cubic gallium monoarsenide, Ga–Sn defect pair (Ga(As)–Sn(Ga))
functional: HSE06
remark: Ga_As–Sn_Ga(+1) can rearrange into a lower defect
binding energy of the complex (> 0 is attractive) for Ga(As)^× + Sn(Ga)^• ⇌ (Ga(As)-Sn(Ga))^•: 0.49 eV

bixbyite In2O3 (Ia-3), N on O's site next to Ti on In's site
functional: r2SCAN
binding energy of the complex (> 0 is attractive) for N(O)^•• + Ti(In)^• ⇌ (N(O)-Ti(In))^•••: 0.20 eV
binding energy of the complex (> 0 is attractive) for N(O)^• + Ti(In)^• ⇌ (N(O)-Ti(In))^••: 0.66 eV
binding energy of the complex (> 0 is attractive) for N(O)′ + Ti(In)^• ⇌ (N(O)-Ti(In))^×: 0.57 eV

HfO2 (Pca21), Sc on Hf's site next to Sc on Hf's site
functional: r2SCAN
binding energy of the complex (> 0 is attractive) for Sc(Hf)^× + Sc(Hf)^× ⇌ (Sc(Hf)-Sc(Hf))^×: 0.61 eV
binding energy of the complex (> 0 is attractive) for Sc(Hf)′ + Sc(Hf)′ ⇌ (Sc(Hf)-Sc(Hf))′′: -0.16 eV

diamond cubic Si (Fd-3m), Ga on Si's site next to Sb on Si's site
functional: HSE06
binding energy of the complex (> 0 is attractive) for Fermi level at the valence band maximum: 0.64 eV
binding energy of the complex (> 0 is attractive) for Fermi level in the middle of the gap: 0.64 eV
binding energy of the complex (> 0 is attractive) for Fermi level at the conduction band minimum: 0.64 eV
binding energy of the complex (> 0 is attractive) for neutral defects: 1.78 eV

4H-carborundum (P6_3mc), B–Mg defect pair (B(C)–Mg(Si))
functional: r2SCAN
remark: B_C–Mg_Si can rearrange into a lower defect
binding energy of the complex (> 0 is attractive) for B(C)′ + Mg(Si)^× ⇌ (B(C)-Mg(Si))′: 1.06 eV
binding energy of the complex (> 0 is attractive) for B(C)′ + Mg(Si)′ ⇌ (B(C)-Mg(Si))′′: 0.05 eV
binding energy of the complex (> 0 is attractive) for B(C)′ + Mg(Si)′′ ⇌ (B(C)-Mg(Si))′′′: -1.75 eV

h-boron nitride, B–Be defect pair (B(N)–Be(B))
functional: r2SCAN
binding energy of the complex (> 0 is attractive) for B(N)^× + Be(B)^× ⇌ (B(N)-Be(B))^×: 2.11 eV
binding energy of the complex (> 0 is attractive) for B(N)^× + Be(B)′ ⇌ (B(N)-Be(B))′: 0.13 eV
binding energy of the complex (> 0 is attractive) for B(N)′ + Be(B)′ ⇌ (B(N)-Be(B))′′: -0.92 eV

β-gallium sesquioxide, Cl–S defect pair (Cl(O)–S(O))
functional: r2SCAN
binding energy of the complex (> 0 is attractive) for Cl(O)^• + S(O)^•• ⇌ (Cl(O)-S(O))^•••: -0.43 eV
binding energy of the complex (> 0 is attractive) for Cl(O)^• + S(O)^× ⇌ (Cl(O)-S(O))^•: 0.01 eV

baddeleyite (zirconium(IV) oxide), Ta–vacancy defect pair (Ta(Zr)–v(Zr))
functional: r2SCAN
remark: the host may rearrange around Ta_Zr–v_Zr(+1); the host may rearrange around v_Zr(0); v_Zr can rearrange into a lower defect
binding energy of the complex (> 0 is attractive) for Ta(Zr)^• + v(Zr)^× ⇌ (Ta(Zr)-v(Zr))^•: 0.23 eV

quartz (silicon(IV) oxide) (P3_221), B–Cu defect pair (B(Si)–Cu(i))
functional: r2SCAN
remark: the host may rearrange around B_Si–Cu_i(-2); the host may rearrange around Cu_i(-1)
binding energy of the complex (> 0 is attractive) for B(Si)′ + Cu(i)′ ⇌ (B(Si)-Cu(i))′′: 0.04 eV

cubic indium monophosphide (F-43m), Si–vacancy defect pair (Si(In)–v(In))
functional: r2SCAN
remark: Si_In–v_In(+1) can rearrange into a lower defect; the host may rearrange around Si_In–v_In(+1); Si_In–v_In can rearrange into a lower defect; v_In(0) can rearrange into a lower defect; the host may rearrange around v_In(0); v_In can rearrange into a lower defect
binding energy of the complex (> 0 is attractive) for Si(In)^• + v(In)^× ⇌ (Si(In)-v(In))^•: 0.11 eV

sapphire (aluminum(III) oxide), F–O defect pair (F(O)–O(i))
functional: PBE0
remark: the host may rearrange around F_O–O_i(+1)
binding energy of the complex (> 0 is attractive) for F(O)^• + O(i)^× ⇌ (F(O)-O(i))^•: 0.44 eV

ordered Hf0.5Zr0.5O2 (Pc), Mg–Si defect pair (Mg(Hf)–Si(Hf)), an ordered alloy
functional: PBE0
binding energy of the complex (> 0 is attractive) for Mg(Hf)′′ + Si(Hf)^× ⇌ (Mg(Hf)-Si(Hf))′′: 0.63 eV